formula	space group	method	minimum silver–sulfur bond distance d_min [Å]	minimum yttrium–sulfur bond distance d_min [Å]
orthorhombic YAg5S4	Immm	r²SCAN	2.53	2.76